Simulation summary

EuZn(OH)4·H2O (P-1, No. 2) by r2SCAN → nearest-neighbour O–H distance 0.96 angstrom, nearest-neighbour Zn–O distance 1.94 angstrom, nearest-neighbour Eu–O distance 2.51 angstrom
KPaS3 (R-3, No. 148) by r2SCAN+rVV10 → nearest-neighbour Pa–S distance 2.64 angstrom, nearest-neighbour K–S distance 3.09 angstrom
YAuTe2 (Ima2, No. 46) by r2SCAN+rVV10 → nearest-neighbour Au–Te distance 2.71 angstrom, nearest-neighbour Y–Te distance 3.03 angstrom
Nb4Fe2C (Fd-3m, No. 227) by r2SCAN → nearest-neighbour Nb–C distance 2.19 angstrom, nearest-neighbour Nb–Fe distance 2.54 angstrom
MgAgZn (Imma, No. 74) by r2SCAN → Zn–Zn nearest-neighbor distance 2.57 angstrom, nearest-neighbour Ag–Zn distance 2.64 angstrom, nearest-neighbour Mg–Ag distance 3.05 angstrom
SrPdInGa (R3m, No. 160) by r2SCAN → nearest-neighbour Pd–Ga distance 2.59 angstrom, nearest-neighbour Pd–In distance 2.80 angstrom, nearest-neighbour Sr–Ga distance 3.32 angstrom
CsTl4Sb2 (Cmmm) by r2SCAN+rVV10 → Sb–Sb nearest-neighbor distance 2.89 angstrom, nearest-neighbour Tl–Sb distance 3.21 angstrom, nearest-neighbour Cs–Sb distance 3.90 angstrom
Cs5CuP2 (P63/mmc, No. 194) by r2SCAN+rVV10 → nearest-neighbour Cu–P distance 2.22 angstrom, nearest-neighbour Cs–P distance 3.49 angstrom, nearest-neighbour Cs–Cu distance 3.52 angstrom
TiIr5 (Cmmm, No. 65) by r2SCAN → Ir–Ir nearest-neighbor distance 2.71 angstrom, nearest-neighbour Ti–Ir distance 2.71 angstrom
Sc2Co3Al (P63/mmc, No. 194) by r2SCAN → Co–Co nearest-neighbor distance 2.39 angstrom, nearest-neighbour Co–Al distance 2.53 angstrom, nearest-neighbour Sc–Co distance 2.90 angstrom
C10H10F6O (P-1, No. 2) by r2SCAN+rVV10 → nearest-neighbour C–H distance 1.08 angstrom, nearest-neighbour C–O distance 1.21 angstrom, C–C nearest-neighbor distance 1.32 angstrom, nearest-neighbour C–F distance 1.35 angstrom
TiNi2Cu (I4/mmm) by r2SCAN → nearest-neighbour Ni–Cu distance 2.54 angstrom, nearest-neighbour Ti–Ni distance 2.54 angstrom